{"compound": "isolated neutral F–Ge diatomic system", "system": "b = 0 trajectory on the lowest electronic state found, as a function of relative translational energy", "method": "scalar-relativistic Hartree-Fock", "remark": "not checked against measurements", "distance of closest approach at 1 eV [Å]": 1.349, "distance of closest approach at 3 eV [Å]": 1.299, "distance of closest approach at 10 eV [Å]": 1.189, "distance of closest approach at 30 eV [Å]": 1.039, "distance of closest approach at 100 eV [Å]": 0.836, "distance of closest approach at 300 eV [Å]": 0.616}
{"compound": "isolated neutral Mn–Ba diatomic system", "system": "b = 0 trajectory on the lowest electronic state found, as a function of relative translational energy", "method": "scalar-relativistic r2SCAN", "remark": "not checked against measurements", "distance of closest approach at 1000 eV [Å]": 0.620, "distance of closest approach at 3000 eV [Å]": 0.4454}
{"compound": "an isolated pair of neutral Cu and Rb atoms", "system": "lowest electronic state found, head-on collision, by centre-of-mass energy", "method": "scalar-relativistic ωB97M-V", "remark": "not checked against measurements", "distance of closest approach at 1000 eV [Å]": 0.594, "distance of closest approach at 3000 eV [Å]": 0.4131}
{"compound": "an isolated pair of neutral Be and Ga atoms", "system": "lowest electronic state found, head-on collision, by centre-of-mass energy", "method": "scalar-relativistic CCSD(T)", "remark": "not checked against measurements", "distance of closest approach at 1 eV [Å]": 1.806, "distance of closest approach at 3 eV [Å]": 1.581, "distance of closest approach at 10 eV [Å]": 1.269, "distance of closest approach at 30 eV [Å]": 0.968, "distance of closest approach at 100 eV [Å]": 0.692, "distance of closest approach at 300 eV [Å]": 0.4927}
{"compound": "isolated neutral Ti–Se diatomic system", "system": "b = 0 trajectory on the lowest electronic state found, as a function of relative translational energy", "method": "scalar-relativistic MP2", "remark": "not checked against measurements", "distance of closest approach at 1 eV [Å]": 1.693, "distance of closest approach at 3 eV [Å]": 1.633, "distance of closest approach at 10 eV [Å]": 1.496, "distance of closest approach at 30 eV [Å]": 1.296, "distance of closest approach at 300 eV [Å]": 0.781, "distance of closest approach at 1000 eV [Å]": 0.540}
{"compound": "an isolated pair of neutral Sn and I atoms", "system": "lowest electronic state found, head-on collision, by centre-of-mass energy", "method": "scalar-relativistic MP2", "remark": "not checked against measurements", "distance of closest approach at 1 eV [Å]": 2.080, "distance of closest approach at 3 eV [Å]": 1.994, "distance of closest approach at 10 eV [Å]": 1.811, "distance of closest approach at 30 eV [Å]": 1.567, "distance of closest approach at 100 eV [Å]": 1.264, "distance of closest approach at 300 eV [Å]": 1.007}
{"compound": "isolated neutral Nb–In diatomic system", "system": "b = 0 trajectory on the lowest electronic state found, as a function of relative translational energy", "method": "scalar-relativistic ωB97M-V", "remark": "not checked against measurements", "distance of closest approach at 1000 eV [Å]": 0.698, "distance of closest approach at 3000 eV [Å]": 0.4943}
{"compound": "isolated neutral Na–Cu diatomic system", "system": "b = 0 trajectory on the lowest electronic state found, as a function of relative translational energy", "method": "scalar-relativistic CCSD(T)", "remark": "not checked against measurements", "distance of closest approach at 1 eV [Å]": 1.715, "distance of closest approach at 3 eV [Å]": 1.566, "distance of closest approach at 10 eV [Å]": 1.328, "distance of closest approach at 100 eV [Å]": 0.860, "distance of closest approach at 300 eV [Å]": 0.635, "distance of closest approach at 1000 eV [Å]": 0.4262}